Simulation summary

Task: estimate the PBE result for the (010) surface of Sc2Nb2AuAg [Cm] (7.6 Å film).
Answer: surface energy 1.5 J/m²

Task: estimate the r²SCAN result for a neutral Si vacancy (site 4 of 7) in SnSi7C8 [Pm] (32-atom cell, from the pure elements) (remark: doubtful: it includes the strain energy of another functional's geometry).
Answer: E_f 7.3 eV

Task: estimate the PET-OMAD-S+D3(BJ) (machine-learned potential) result for Ga2AlPAs2 [P3m1].
Answer: elastic stiffness constant C44 33.68 GPa

Task: estimate the r²SCAN result for chlorine incorporated on the oxygen sublattice (next to 3 Pt) in IrO₄Pt [P3̄m1, trigonal] (25% Cl-doped, under -1.6% (0001) epitaxial strain).
Answer: density of states N(E) averaged over approximately EF ± 0.4 eV 0.862 states/eV per atom

In experiments on CoFe (Pm-3m), the saturation moment per atom is 2.4 μB (nearly complete atomic order).
Task: estimate the LDA result for CsCl-type CoFe.
Answer: total magnetic moment per atom 2.3 μB/atom

Q: What does PBEsol give for sulfur incorporated on the carbon sublattice in CNTa₄ [P3̄m1, trigonal] (1-in-4 replacement) (remark: doubtful)?
A: The substitutional energy is 2.0 eV.

Task: estimate the LDA result for neutral hydrogen at an interstitial site in ordered MgS₀.₅Se₀.₅ [R3m, rhombohedral] (32-site supercell, all Δμ = 0 relative to the elemental phases) (remark: doubtful: it includes the strain energy of another functional's geometry).
Answer: E_f 1.9 eV

Task: estimate the PBE result for GeMoSi [P2₁/m, monoclinic].
Answer: lattice constant a 6.239 Å, cell parameter along the b axis 3.409 Å, length of lattice vector c 8.548 Å, volumetric mass density 7.186 g/cm^3, mean nearest-neighbour (NN) spacing 2.551 Å and β angle of the conventional unit cell 90.24 deg